Calculated properties

Q: What does LDA give for monoclinic Ta₃VC₄ (space group C2/m) (R-3m order) (remark: doubtful: it includes the strain energy of another functional's geometry)?
A: The configurational energy (P21/m ordering taken as zero) is -1.928 meV per atom.